First-principles data

rev-vdW-DF2 run on the reaction SiClI3* → SiClI2* + I* on Si-terminated Mo5Si3(110) (remark: not checked against measurements) finished: reaction energy with each species adsorbed separately = -0.54 eV
RPBE//rev-vdW-DF2 run on splitting of surface-bound Ti(CH₃) into surface-bound Ti(CH₂) and one hydrogen adatom on the silicon/titanium-terminated (131) face of C54 TiSi₂ (a-axis shortest, c-axis longest) (remark: this method puts whole depositions too far uphill) finished: reaction energy with each species adsorbed separately = 0.74 eV
optB88-vdW//rev-vdW-DF2 run on Ir(CH₂CHCH₂)(CO)₃* → Ir(CO)₃* + CH₂CHCH₂* on Ir(100) (remark: this method puts whole depositions too far uphill) finished: reaction energy with each species adsorbed separately = -0.49 eV
optB88-vdW//rev-vdW-DF2 run on the reaction cyclo[C(CH2CH3)CH2CH2CH2CH2]* → cyclo[C(CH2CH3)CH2CH2CH2CH]* + H* on Al/Ru-terminated RuAl(110) (remark: not checked against measurements) finished: reaction energy with each species adsorbed separately = -0.68 eV